First-principles data

Task: estimate the PBEsol result for ScPtNS [P4/mmm, No. 123].
Answer: elastic stiffness constant C13 70.61 GPa, elastic stiffness constant C33 262.2 GPa, elastic stiffness constant C44 12.14 GPa and Poisson's ratio from the Hill-averaged bulk and shear moduli 0.367